First-principles data

Calculations on the Zr-O pair (Zr(La)–O(i)) in A-lanthanum oxide (charge 0, spin 1/2, about Cs symmetry, nucleus: La with 7 O at 2.37 to 2.72 Å, 2.42 Å from the atom with the most spin) with PBEsol on HSE06 geometries (remark: this charge is never the stable one; the isotropic part lacks core polarization) yield an isotropic ¹³⁹La hyperfine coupling a of 58.0 MHz and an axial ¹³⁹La hyperfine coupling b (A∥ = a + 2b) of 23.5 MHz.